Computed values

At the r2SCAN+U+rVV10 level, MnVCl6 (manganese vanadium chloride) (P1) shows a manganese electric field gradient (Vzz) of -2.61 ×10²¹ V/m², a quadrupole asymmetry parameter for manganese of 0.08, an absolute value of the nuclear quadrupole coupling constant of manganese of 20.8 MHz, a position of the highest-frequency peak in the manganese NQR spectrum of 6.24 MHz, a vanadium electric field gradient (Vzz) of -7.84 ×10²¹ V/m² and a quadrupole asymmetry parameter for vanadium of 0.13.
Experiment gives CuNiO2 (phase not stated) a band gap of 2.4 eV (sol-gel film, grain size 115 nm). According to DFT-HSE06, CuNiO2 (copper nickel oxide) (P63/mmc) has a computed bandgap of 0.00 eV.
According to DFT-HSE06, ScCrF5 (scandium chromium fluoride) (P21/c) has a computed Eg (direct) of 4.64 eV.
At the r2SCAN+U shifted to the HSE06 gap level, Ra2CeTaO6 (C2/m) shows a computed absorption onset relative to the band gap of 2.04 eV, an E_onset (direct absorption, α = 10/μm) of 6.38 eV, an absorption coefficient at 589 nm from direct transitions of 0.00 per μm and an ideal solar cell efficiency for a 0.5 μm thick absorber with direct absorption only of 2.5 %.
At the DFT-r2SCAN level, HoErY2N4 (holmium erbium yttrium nitride) (P2/m) shows a cell volume per atom of 14.4 A^3/atom.
According to DFT-r2SCAN, NaCuCl2 (sodium copper chloride) (Pnma) has an electron DOS mass mde of 0.59 mₑ, a conduction band effective density of states Nc at 300 K of 1.1e+19 cm⁻³, an energy distance from the lowest conduction band to the next of 0.57 eV, a hole effective mass of 4.7 mₑ, a valence-band density-of-states effective mass of 8.3 mₑ and an effective density of states at the valence band edge at 300 K of 6e+20 cm⁻³.
According to r2SCAN+rVV10, CsLaTiS4 (cesium lanthanum titanium sulfide) (P212121) has a minimum Ti–S interatomic distance of 2.24 Å, a minimum La–S interatomic distance of 2.93 Å and a minimum Cs–S interatomic distance of 3.47 Å.
According to r2SCAN+rVV10, Cs2AgNbSe4 (cesium silver niobium selenide) (Fddd) has a mean Cs Bader volume of 39.2 Å3, a mean Ag Bader volume of 23.0 Å3, a mean Nb Bader volume of 15.3 Å3 and a mean Se Bader volume of 39.7 Å3.
According to DFT-r2SCAN, Sn2SbO6 (P42/mnm) has a number of electrons in occupied 5s states per Sn atom of 0.7, a DOS-weighted average of E − EF over occupied Sn 5s states of -9.39 eV, a number of electrons in occupied 5p states per Sn atom of 0.9, a DOS-weighted average of E − EF over occupied Sn 5p states of -7.04 eV, a number of electrons in occupied 5s states per Sb atom of 1.2 and a DOS-weighted average of E − EF over occupied Sb 5s states of -9.04 eV.
At the r2SCAN+rVV10 level, La6SbAs3S2 (C2/m) shows a minimum La–As interatomic distance of 3.00 Å, a minimum La–S interatomic distance of 3.01 Å and a minimum La–Sb interatomic distance of 3.14 Å.
Experiment gives Cu2ZnGeTe4 (I-42m) a density of 6.067 g/cm³ (stannite, 300 K, X-ray). At the r2SCAN+rVV10 level, stannite Cu2ZnGeTe4 shows a G-modulus of 26.4 GPa, a Young's modulus of 68.6 GPa, a ν of 0.30, a calculated density of 6.01 g/cm³, a modulus of hydrostatic compression of 57.1 GPa and an elastic anisotropy (universal index) of 0.75.
According to r2SCAN+rVV10, C14H10N2O (P-1) has a formation energy from the elements of -0.07 eV/atom.
According to DFT-r2SCAN, LaPd2Cu3 (P6/mmm) has an absolute value of the nuclear quadrupole coupling constant of palladium of 137 MHz, a position of the highest-frequency peak in the palladium NQR spectrum of 41.1 MHz, a copper electric field gradient (Vzz) of 5.29 ×10²¹ V/m², a quadrupole asymmetry parameter for copper of 0.52, an absolute value of the nuclear quadrupole coupling constant of copper of 28.1 MHz and a position of the highest-frequency peak in the copper NQR spectrum of 14.7 MHz.
According to DFT-r2SCAN, the Sc-Ta-Ru compound ScTaRu2 (P4/mmm) (remark: metallic, and in good metals electrons carry most of the heat) has a Pugh's ratio B/G of 1.87, a longitudinal sound velocity of 5.59 km/s, a transverse speed of sound of 3.12 km/s, a vm of 3.48 km/s, a Debye temp. of 411 K and a theoretical minimum κL of 1.0 W/(m K).
At the r2SCAN+rVV10 level, ZrSn2F8 (zirconium tin fluoride) (C2/m) shows a valence-band density-of-states effective mass of 2.0 mₑ, an effective density of states at the valence band edge at 300 K of 7.1e+19 cm⁻³ and an energy offset between the first and second valence bands of 1.25 eV.
At the r2SCAN+U level, Cu2Fe3PdO8 (R-3m) shows a magnetic moment per atom of 1.00 μB per atom.